Simulation summary

Task: estimate the HSE06+D3 result for C18H10Cl2P2 [P21/c].
Answer: density 1.504 g/cm³, mean distance to the nearest neighbour 1.260 Å, lattice constant a 14.62 Å, lattice constant b 7.426 Å, lattice constant c 7.326 Å and β of the conventional cell 94.48 °

Task: estimate the AM05 result for SrAs4O6Br2 [I4/mmm].
Answer: density of states within about 0.4 eV of the Fermi level 0.102 states/eV per atom

Task: estimate the DFT (LDA) result for ZnMn3 [R-3m] (remark: doubtful).
Answer: formation energy 0.05 eV/atom

Q: What does DFT-HSE06 give for CuFeSr2O4 [C2/m]?
A: The magnetic moment is 0.00 μB/atom.